{"formula": "triclinic AgAu3Cs2Rb2S2Se2", "sg": "P1", "xc": "PET-MAD-S 1.6 (machine-learned potential)", "Hill-averaged shear modulus GH [GPa]": 5.89, "Young's modulus (Voigt–Reuss–Hill average) [GPa]": 15.61, "largest normal-mode wavenumber at the simulation cell's Brillouin-zone center [1/cm]": 330.6, "energy of mixing ΔE_mix (reference states: CsRbAg2SSe and CsRbAu2SSe, both in space group Amm2) [meV per atom]": -8.273, "VRH Poisson's ratio": 0.325, "vL (polycrystal) [km s⁻¹]": 2.112}
{"formula": "rhombohedral K4ZnSb2 (potassium zinc antimonide)", "sg": "R-3m", "xc": "PBEsol", "calculated minimum direct band gap [eV]": 0.970}
{"formula": "hexagonal Mg-Y-Pt-Pd compound Mg3Y3PtPd2", "sg": "P-62m", "case": "(10-10) surface, slab thickness = 19.0 Å", "xc": "PBEsol", "surface energy σ [J/m2]": 1.25}
{"formula": "tetragonal SnGe2 (tin germanide)", "sg": "I41/amd", "case": "(101) surface, H-terminated 8.2 Å slab", "xc": "MACE-MPA-0 (machine-learned potential)", "surface formation energy with respect to the bulk and H2 molecules [J/m2]": 0.326}